{"compound": "CaGePt", "space_group": "Imm2", "method": "r²SCAN", "mean atoms-in-molecules (AIM) charge on Ca [e]": 1.41, "mean atoms-in-molecules (AIM) charge on Pt [e]": -1.24, "mean atoms-in-molecules (AIM) charge on Ge [e]": -0.16}
{"compound": "TaMn2Pt3", "space_group": "P4/mmm", "method": "r²SCAN", "total DOS at the Fermi energy calculated with SOC [per eV per atom]": 0.25, "cohesion energy calculated with SO coupling [eV per atom]": 5.62}
{"compound": "Ca4Sr3", "space_group": "Immm", "method": "r²SCAN", "volumetric mass density [g cm⁻³]": 2.06}
{"compound": "CF3FrO", "space_group": "P2_1/c", "method": "r²SCAN", "Vzz at the Fr nucleus [×10²¹ V/m²]": -10.1, "(Vxx − Vyy)/Vzz at the Fr site": 0.28, "Vzz at the C nucleus [×10²¹ V/m²]": -2.90, "(Vxx − Vyy)/Vzz at the C site": 0.05, "Vzz at the O nucleus [×10²¹ V/m²]": 11.7, "(Vxx − Vyy)/Vzz at the O site": 0.06}
{"compound": "O8SmTlW2", "space_group": "C2/c", "method": "GW (G0W0 from r²SCAN)", "remark": "4f levels left out", "computed bandgap [eV]": 5.26}
{"compound": "antiperovskite Sr3SnO", "space_group": "Pm-3m", "method": "r²SCAN+rVV10", "Im ε_inter at ħω = 3 eV": 11, "Im ε_inter at ħω = 5 eV": 5.7}
{"compound": "SbSe2", "space_group": "C2/m", "method": "r²SCAN+rVV10", "bulk-to-shear modulus ratio": 2.15, "longitudinal sound velocity [km/s]": 2.89, "transverse speed of sound [km/s]": 1.55, "average sound velocity [km/s]": 1.73, "Debye temperature (ΘD) [K]": 171, "amorphous limit of the lattice thermal conductivity [W/m-K]": 0.37}
{"compound": "BaHo2PdO5", "space_group": "P4/mbm", "method": "r²SCAN", "electron occupation of the 5p subshell per barium atom": 5.9, "barycentre of the filled part of the Ba 5p band referenced to the valence band edge Ev [eV]": -11.45, "electron occupation of the 5d subshell per holmium atom": 1.3, "barycentre of the filled part of the Ho 5d band referenced to the valence band edge Ev [eV]": -3.11, "electron occupation of the 4d subshell per palladium atom": 8.6, "barycentre of the filled part of the Pd 4d band referenced to the valence band edge Ev [eV]": -2.50}
{"compound": "Ba2F2Se3Sn", "space_group": "Pnma", "method": "r²SCAN+rVV10 shifted to the HSE06 gap", "threshold energy for direct absorption of 1 per micrometer [eV]": 2.79, "computed absorption threshold measured from the band-gap energy [eV]": 0.02, "threshold energy for direct absorption of 10 per micrometer [eV]": 3.14, "absorption coefficient at 589 nm from direct transitions [per μm]": 0.00, "ideal solar cell efficiency η (thickness L = 0.5 μm, direct absorption) [%]": 7.2}
{"compound": "Al2As2Ca", "space_group": "R-3m", "method": "r²SCAN", "energy above the convex hull [meV/atom]": 34, "atomisation energy per atom [eV per atom]": 3.83, "volumetric mass density [g cm⁻³]": 3.48}
{"compound": "Ni2Sb3", "space_group": "R-3c", "method": "r²SCAN", "ρλ product along the least favorable axis [×10⁻¹⁶ Ω m²]": 18.0}
{"compound": "Co2Ta9S6", "space_group": "P-62m", "method": "r²SCAN", "average Bader volume of Co [Å3]": 15.1, "average Bader volume of Ta [Å3]": 14.7, "average Bader volume of S [Å3]": 22.1}
{"compound": "Ca2CoGa3", "space_group": "P6_3/mmc", "method": "r²SCAN", "mean atoms-in-molecules (AIM) charge on Ca [e]": 1.29, "mean atoms-in-molecules (AIM) charge on Co [e]": -0.59, "mean atoms-in-molecules (AIM) charge on Ga [e]": -0.67}
{"compound": "Cu2InAlTe4", "space_group": "I-42m", "method": "r²SCAN+rVV10", "Vzz at the Cu nucleus [×10²¹ V/m²]": -0.60, "(Vxx − Vyy)/Vzz at the Cu site": 0.00, "Cu quadrupolar coupling constant CQ (absolute value) [MHz]": 3.21, "highest nuclear quadrupole resonance frequency of copper [MHz]": 1.61, "Vzz at the In nucleus [×10²¹ V/m²]": 1.04, "(Vxx − Vyy)/Vzz at the In site": 0.00}
{"compound": "CaHfO8P2", "space_group": "C2/m", "method": "r²SCAN", "stiffness matrix element C44 [GPa]": 66.8, "stiffness matrix element C55 [GPa]": 52.3, "stiffness matrix element C66 [GPa]": 42.7, "stiffness matrix element C15 [GPa]": 24.3, "stiffness matrix element C25 [GPa]": 25.9, "stiffness matrix element C35 [GPa]": 11.8}
{"compound": "LaCo2Sn2", "space_group": "P4/nmm", "method": "r²SCAN", "volume per atom [A^3/atom]": 21.2}
{"compound": "BeBr4In2", "space_group": "P2_1/m", "method": "r²SCAN + SOC", "valence-band spin-splitting energy [meV]": 0.00, "valence-band spin-splitting constant [eV Å]": 0.00, "CB spin splitting [meV]": 0.00, "spin-splitting strength α in the conduction band [eV Å]": 0.00}
{"compound": "ordered CaAu2In0.5Ga1.5", "space_group": "P-4m2", "method": "r²SCAN", "Re(ε) at 633 nm": -11, "imaginary permittivity ε″ at 633 nm": 21}
{"compound": "Al5HfMn", "space_group": "P4/mmm", "method": "r²SCAN", "reflectivity (450 nm) [%]": 50, "reflectivity (550 nm) [%]": 54, "reflectivity (633 nm) [%]": 58, "reflectivity (650 nm) [%]": 59}
{"compound": "CaInNi", "space_group": "Pnma", "method": "r²SCAN", "E_f [eV per atom]": -0.34}
{"compound": "AuOsBr6", "space_group": "C2/m", "method": "r²SCAN+rVV10", "effective mass of holes at an angle of 9° to [101] [m_0]": 1.3, "hole effective mass along b [m_0]": 2.5, "effective mass of holes at an angle of 8° to [10−1] [m_0]": 10}
{"compound": "Ag5In7Sr", "space_group": "Imm2", "method": "r²SCAN", "unscreened plasma energy of the conduction electrons [eV]": 4.83, "lowest of the three principal unscreened plasma energies [eV]": 4.76, "lowest plasmon energy ħω_pl [eV]": 10.14, "plasmonic quality factor −ε1/ε2 at 633 nm": 0.93, "solar-weighted absorptance of an optically thick sample [%]": 24, "luminous transmittance of a 10 nm thick film [%]": 18}
{"compound": "C8H10F3N3O4", "space_group": "P1", "method": "r²SCAN+rVV10 shifted to the HSE06 gap", "refractive index in the long-wavelength limit": 1.59, "high-frequency dielectric constant ε∞": 2.53, "refractive index at a wavelength of 589 nm": 1.61, "Δn(λ → ∞)": 0.088, "birefringence at 589 nm": 0.094, "νd": 51}
{"compound": "GeZr3", "space_group": "I-4", "method": "r²SCAN", "mean atoms-in-molecules (AIM) charge on Zr [e]": 0.68, "mean atoms-in-molecules (AIM) charge on Ge [e]": -2.05}